Computed values

- In2AlN3 [Cmc2_1, #36], (1 0 0) facet: r2SCAN specific surface energy 1.70 J m⁻²
- SiSe2 [I-42d]: r2SCAN B0 24 GPa
- Hf3SiO8 [P-43m]: G0W0 from r2SCAN calculated smallest direct gap from G₀W₀, neglecting the electron–hole interaction 6.65 eV
- neodymium oxyselenide (Nd2O2Se) [P-3m1, #164]: HSE06+D3 (remark: 4f levels left out) calculated VBM–CBM gap 3.15 eV
- ScHfGaGe3 [Amm2, #38]: the Boltzmann equation for a metal (on r2SCAN's electron-phonon coupling, with PBEsol's spin-orbit correction) r2SCAN electron mean free path at 300 K, including any spin-orbit correction 7.1 nm, intrinsic (phonon-limited) resistivity ρ at 300 K 20.71 uOhm cm, 300 K resistivity of 8-nm-wide square nanowires from r2SCAN, corrected for spin-orbit interaction where applicable 26.2 uOhm cm, r2SCAN Drude scattering time τ of electrons at 300 K, including any SOC correction 9.1 fs, resistivity anisotropy ρ_max/ρ_min (r2SCAN, with any spin-orbit correction) 2.12, electrical resistivity due to phonon scattering at 300 K in the direction of highest conductivity (r²SCAN plus any spin-orbit coupling correction) 15.50 uOhm cm
- Zn2Si2As3P [C2, #5]: HSEsol calculated VBM–CBM gap 1.68 eV
- Co2Ga3 [P-3m1, #164], (01-12) facet, spin-unpolarized: LDA work function Φ 4.91 eV
- YTlSn [Cmcm, #63]: r2SCAN+rVV10, from the Fermi surface average plasma frequency ωp 4.85 eV
- DySCl [P2_1/c, #14]: r2SCAN+rVV10 maximum acousto-optic figure of merit M2 for longitudinal waves 27.09 10⁻¹⁵ s³/kg, Brillouin figure (n⁷p²/ρv)_max 692.4 10⁻⁹ m² s/kg, pressure derivative of the average refractive index (dn/dP) 13.40 10⁻³ per GPa, stress-optical constant C_max 31.7 per TPa
- Bi4Te5S [R-3m], temperature: 600, bands: hse06, carriers: holes, doping: 19: perturbation theory (r2SCAN) high-frequency dielectric constant used as input to AMSET 20.6
- Sc2SnC [P6_3/mmc, #194]: r2SCAN volume 18.2 Å³/atom
- WTeS [P-3m1, #164]: HSE06 calculated minimum vertical gap between the valence and conduction bands 2.00 eV